Simulation summary

compound  symmetry  case  method  remark  m<sub>loc</sub>(Pt), q = +2, PAW-sphere projection [μ_B]  m<sub>loc</sub>(Pt), q = 0, PAW-sphere projection [μ_B]  m<sub>loc</sub>(Pt), q = -2, PAW-sphere projection [μ_B]
Al<sub>3</sub>N<sub>4</sub>Y  Cm, No. 8  yttrium-site platinum, atomically ordered alloy  r2SCAN  the spin is unsure  0.32  0.37  0.37